| compound | system | method | remark | result |
|---|---|---|---|---|
| amorphous multicomponent oxide with In, Ga and Zn cations in a mole ratio of 5:1:3 | O atom (bonded to 4 In at 2.09 to 2.26 Å), defect-free, quenched sample 1 | r2SCAN with semicore states | such values missed their lab check; a learned potential made the glass | ¹⁷O quadrupolar coupling constant C_Q -2.16 MHz |
| amorphous multicomponent oxide with In, Ga and Zn cations in a mole ratio of 2:1:1 | O atom (bonded to 2 In and 1 Zn; 3.04 Å from the defect) at an O vacancy holding two H (charge +2; as one H on metal and a hydroxyl; the missing O was bonded to 2 Ga and 1 Zn; nearest metals Ga at 1.8 Å, Ga at 1.9 Å, Zn at 2.1 Å, Ga at 2.5 Å and Ga at 3.7 Å) | HSE06 on r2SCAN geometries | such values missed their lab check; a learned potential made the glass | ¹⁷O quadrupolar coupling constant C_Q 5.91 MHz |
| amorphous multicomponent oxide with In, Ga and Zn cations in a mole ratio of 4:1:1 | O atom (bonded to 3 In and 1 Ga; 3.22 Å from the defect) at interstitial H (charge -1; as a hydroxyl; nearest metals In at 2.3 Å, Zn at 2.4 Å, In at 2.6 Å, In at 2.7 Å and In at 3.4 Å) | r2SCAN meta-GGA | such values missed their lab check; a learned potential made the glass; it may ionize in a larger cell; metals trap two of the electrons, and in HSE06 such forms are almost never as stable as charge +1; includes a lasting rearrangement of the glass | ¹⁷O quadrupolar coupling constant C_Q 3.25 MHz; asymmetry parameter η of the electric field gradient tensor 0.57 |
| amorphous InZnO_x (In/Zn = 1/3) | O atom (bonded to 2 In and 2 Zn; 3.05 Å from the defect) at an O vacancy holding two H (charge +2; as one H on metal and a hydroxyl; the missing O was bonded to 1 In and 3 Zn; nearest metals Zn at 2.0 Å, Zn at 2.3 Å, Zn at 2.4 Å, In at 2.4 Å and Zn at 3.2 Å) | HSE06 on r2SCAN geometries | such values missed their lab check; a learned potential made the glass | ¹⁷O quadrupolar coupling constant C_Q 1.55 MHz |
| amorphous In-Ga oxide (In:Ga = 1:1) | O atom (bonded to 1 In and 3 Ga at 1.88 to 2.34 Å), defect-free, quenched sample 3 | LAK on r2SCAN geometries | such values missed their lab check; a learned potential made the glass; the sign means little, as η is near 1 | ¹⁷O quadrupolar coupling constant C_Q -3.12 MHz |
| amorphous In-Ga-Zn oxide (In:Ga:Zn = 10:1:1) | O atom (bonded to 3 In; 3.59 Å from the defect) at an O vacancy (charge 0; the missing O was bonded to 3 In; nearest metals In at 1.7 Å, In at 2.1 Å, In at 2.1 Å, In at 3.1 Å and In at 3.6 Å) | HSE06 on r2SCAN geometries | such values missed their lab check; a learned potential made the glass | ¹⁷O quadrupolar coupling constant C_Q 3.98 MHz |
| underdense amorphous InGaZnO4 of density 5.53 g/cm³ | O atom (bonded to 1 In, 1 Ga and 1 Zn; 3.41 Å from the defect) at an O vacancy (charge 0; the missing O was bonded to 1 In, 1 Ga and 2 Zn; nearest metals In at 1.9 Å, Zn at 2.0 Å, Zn at 2.2 Å, Ga at 2.3 Å and Zn at 3.6 Å) | HSE06 on r2SCAN geometries | such values missed their lab check; a learned potential made the glass | ¹⁷O quadrupolar coupling constant C_Q 5.73 MHz |
| amorphous GaZnO_x (Ga/Zn = 1/1) | O atom (bonded to 1 Ga and 2 Zn; to 2 Ga and 2 Zn without the defect; 2.00 Å from the defect) at interstitial H (charge +1; as a hydroxyl; nearest metals Zn at 2.4 Å, Zn at 2.4 Å, Zn at 2.5 Å, Ga at 2.6 Å and Ga at 2.7 Å) | LAK on r2SCAN geometries | such values missed their lab check; a learned potential made the glass; includes a lasting rearrangement of the glass; the sign means little, as η is near 1 | ¹⁷O quadrupolar coupling constant C_Q -2.74 MHz |
| amorphous In-Ga oxide (In:Ga = 1:2) | O atom (bonded to 1 In and 2 Ga; 3.26 Å from the defect) at interstitial H (charge +1; as a hydroxyl; nearest metals Ga at 2.5 Å, Ga at 2.6 Å, In at 2.7 Å, Ga at 2.7 Å and In at 2.9 Å) | HSE06 on r2SCAN geometries | such values missed their lab check; a learned potential made the glass; includes a lasting rearrangement of the glass | ¹⁷O quadrupolar coupling constant C_Q 3.21 MHz |
| amorphous multicomponent oxide with In, Ga and Zn cations in a mole ratio of 5:1:6 | O atom (bonded to 2 In and 2 Zn; to 2 In and 3 Zn without the defect; 2.82 Å from the defect) at an O vacancy (charge +2; the missing O was bonded to 2 In and 2 Zn; nearest metals Zn at 1.9 Å, In at 2.2 Å, In at 2.3 Å, Zn at 2.6 Å and Ga at 3.2 Å) | HSE06 on r2SCAN geometries | such values missed their lab check; a learned potential made the glass | ¹⁷O quadrupolar coupling constant C_Q 1.95 MHz |
| amorphous multicomponent oxide with In, Ga and Zn cations in a mole ratio of 4:2:3 | O atom (bonded to 3 In and 1 Zn at 2.10 to 2.34 Å), defect-free, quenched sample 2 | LAK on r2SCAN geometries | such values missed their lab check; a learned potential made the glass | ¹⁷O quadrupolar coupling constant C_Q 4.34 MHz |
| amorphous multicomponent oxide with In, Ga and Zn cations in a mole ratio of 2:2:1 | O atom (bonded to 3 In and 1 Zn; 3.00 Å from the defect) at interstitial H (charge -1; as H on metal; nearest metals In at 1.9 Å, In at 2.0 Å, In at 2.8 Å, In at 3.1 Å and In at 3.4 Å) | LAK on r2SCAN geometries | such values missed their lab check; a learned potential made the glass; usually not the lowest form at this charge | ¹⁷O quadrupolar coupling constant C_Q -2.52 MHz |
| amorphous InGaO_x (In/Ga = 3/1) | O atom (bonded to 3 In and 1 Ga; 2.60 Å from the defect) at an O vacancy holding two H (charge +2; as one H on metal and a hydroxyl; the missing O was bonded to 3 In; nearest metals In at 1.8 Å, In at 2.2 Å, In at 2.3 Å, In at 3.7 Å and In at 3.7 Å) | LAK on r2SCAN geometries | such values missed their lab check; a learned potential made the glass | ¹⁷O quadrupolar coupling constant C_Q -1.35 MHz |
| amorphous Ga2O3 | O atom (bonded to 3 Ga; 3.09 Å from the defect) (the higher in coupling of 2 such) at an O vacancy (charge +2; the missing O was bonded to 3 Ga; nearest metals Ga at 2.6 Å, Ga at 2.8 Å, Ga at 2.8 Å, Ga at 3.0 Å and Ga at 3.2 Å) | HSE06 on r2SCAN geometries | such values missed their lab check; a learned potential made the glass | ¹⁷O quadrupolar coupling constant C_Q 7.35 MHz |
| amorphous In-Ga-Zn oxide (In:Ga:Zn = 1:1:2) | O atom (bonded to 1 In, 1 Ga and 2 Zn; 3.36 Å from the defect) at an O vacancy (charge +2; the missing O was bonded to 1 Ga and 2 Zn; nearest metals Zn at 2.4 Å, Zn at 2.5 Å, Ga at 3.0 Å, Zn at 3.6 Å and Zn at 3.6 Å) | HSE06 on r2SCAN geometries | such values missed their lab check; a learned potential made the glass | ¹⁷O quadrupolar coupling constant C_Q -3.44 MHz |
| amorphous multicomponent oxide with In, Ga and Zn cations in a mole ratio of 1:2:1 | O atom (bonded to 3 Ga; 3.04 Å from the defect) at interstitial H (charge +1; as a hydroxyl; nearest metals Zn at 2.5 Å, Zn at 2.5 Å, Zn at 2.5 Å, Ga at 3.2 Å and Ga at 3.2 Å) | r2SCAN meta-GGA | such values missed their lab check; a learned potential made the glass | ¹⁷O quadrupolar coupling constant C_Q 5.61 MHz; asymmetry parameter η of the electric field gradient tensor 0.37 |
| In2O3 in the amorphous phase | O atom (bonded to 4 In at 2.11 to 2.28 Å), defect-free, quenched sample 3 | r2SCAN meta-GGA | such values missed their lab check; a learned potential made the glass | ¹⁷O quadrupolar coupling constant C_Q 1.89 MHz; asymmetry parameter η of the electric field gradient tensor 0.89 |
| amorphous multicomponent oxide with In, Ga and Zn cations in a mole ratio of 1:3:6 | O atom (bonded to 1 Ga and 3 Zn; 2.47 Å from the defect) at interstitial H (charge -1; as a hydroxyl; nearest metals Zn at 2.3 Å, Zn at 2.4 Å, Ga at 2.4 Å, Zn at 2.7 Å and Zn at 2.9 Å) | r2SCAN meta-GGA | such values missed their lab check; a learned potential made the glass; metals trap two of the electrons, and in HSE06 such forms are almost never as stable as charge +1 | ¹⁷O quadrupolar coupling constant C_Q -1.81 MHz; asymmetry parameter η of the electric field gradient tensor 0.65 |
| amorphous In-Ga-Zn oxide (In:Ga:Zn = 3:1:1) | O atom (bonded to 2 In and 1 Ga at 1.86 to 2.16 Å), defect-free, quenched sample 2 | r2SCAN with semicore states | such values missed their lab check; a learned potential made the glass | ¹⁷O quadrupolar coupling constant C_Q 2.09 MHz |
| amorphous multicomponent oxide with In, Ga and Zn cations in a mole ratio of 3:1:2 | O atom (bonded to 3 In and 1 Zn at 2.01 to 2.31 Å), defect-free, quenched sample 1 | r2SCAN meta-GGA | such values missed their lab check; a learned potential made the glass | ¹⁷O quadrupolar coupling constant C_Q -2.42 MHz; asymmetry parameter η of the electric field gradient tensor 0.77 |
| amorphous In-Ga oxide (In:Ga = 1:5) | O atom (bonded to 3 Ga at 1.81 to 1.98 Å) (the higher in coupling of 2 such), defect-free, quenched sample 2 | HSE06 on r2SCAN geometries | such values missed their lab check; a learned potential made the glass | ¹⁷O quadrupolar coupling constant C_Q 3.79 MHz |
| amorphous In-Zn oxide (In:Zn = 1:1) | O atom (bonded to 3 In; 2.57 Å from the defect) at an O vacancy (charge 0; the missing O was bonded to 4 In; nearest metals In at 1.7 Å, In at 2.2 Å, In at 2.3 Å, In at 2.6 Å and Zn at 3.1 Å) | LAK on r2SCAN geometries | such values missed their lab check; a learned potential made the glass; includes a lasting rearrangement of the glass | ¹⁷O quadrupolar coupling constant C_Q 4.65 MHz |
| amorphous multicomponent oxide with In, Ga and Zn cations in a mole ratio of 3:2:1 | O atom (bonded to 2 In, 1 Ga and 1 Zn; 2.51 Å from the defect) at interstitial H (charge +1; as a hydroxyl; nearest metals In at 2.6 Å, Ga at 2.6 Å, In at 2.8 Å, In at 3.1 Å and In at 3.1 Å) | HSE06 on r2SCAN geometries | such values missed their lab check; a learned potential made the glass; includes a lasting rearrangement of the glass | ¹⁷O quadrupolar coupling constant C_Q 4.99 MHz |
| amorphous GaZnO_x (Ga/Zn = 1/2) | O atom (bonded to 1 Ga and 3 Zn; 3.26 Å from the defect) at an O vacancy holding one H (charge +1; as H on metal; the missing O was bonded to 2 Ga and 2 Zn; nearest metals Ga at 1.7 Å, Zn at 2.5 Å, Zn at 2.7 Å, Zn at 3.4 Å and Ga at 3.6 Å) | r2SCAN meta-GGA | such values missed their lab check; a learned potential made the glass; includes a lasting rearrangement of the glass | ¹⁷O quadrupolar coupling constant C_Q 2.87 MHz; asymmetry parameter η of the electric field gradient tensor 0.22 |